* intermetallic LaAg₂Sn₂ in P4/nmm, No. 129: r2SCAN meta-GGA resistivity × MFP, worst axis 27.5 ×10⁻¹⁶ Ω m²
* Li2Ce2O2TeSe in P4mm: r2SCAN shifted to the HSE06 gap calculated onset energy in excess of the band gap Eg 0.15 eV, lowest photon energy with direct absorption coefficient α_dir ≥ 10 μm⁻¹ 5.23 eV, coefficient of direct absorption for 589 nm light 0.00 per μm, ideal solar cell efficiency η (thickness L = 0.5 μm, direct absorption) 6.5 %
* copper nickel cobalt sulfide (CuNiCoS₄) in Imma, No. 74: r2SCAN meta-GGA average interband ε₂ between 800 and 2500 nm 18
* LaRu2AlC in Cmcm: r2SCAN meta-GGA color coordinate L* 77, a* coordinate in CIELAB color space 2, colour coordinate b* 2, C*ab 2
* hohmannite (Fe₂O(SO₄)₂·8H₂O): r2SCAN+U+rVV10 hole eff. mass (26° from bc-plane normal) 20 m_e, effective mass of holes in a direction inclined at 19° to [11̄1̄] 25 m_e
* GeAt2 in R-3m: r2SCAN shifted to the HSE06 gap + spin-orbit coupling static refractive index n(0) 3.36, high-frequency dielectric constant ε∞ 11.3, refractive index n (λ = 589 nm) 4.19, long-wavelength refractive-index anisotropy 0.371, birefringence at a wavelength of 589 nm 0.795, lowest photon energy with direct absorption coefficient α_dir ≥ 1 μm⁻¹ 1.32 eV
* CaCl₂H₆N₂ in Imma, No. 74: r2SCAN+rVV10 N quadrupolar coupling magnitude 3.49 MHz, highest N NQR frequency 2.62 MHz, Cl-site Vzz -2.18 ×10²¹ V/m², EFG asymmetry parameter η at the Cl site 0.32, Cl quadrupolar coupling magnitude 4.30 MHz, highest Cl NQR frequency 2.19 MHz
* intermetallic Mn₃Ga in Fm3̄m, No. 225: r2SCAN meta-GGA intraband plasma frequency 4.50 eV, root mean square (RMS) electron velocity on the Fermi surface 4.44 ×10⁵ m/s, ρ0 × λ 11.2 ×10⁻¹⁶ Ω m², transport spin polarization Pt 3 %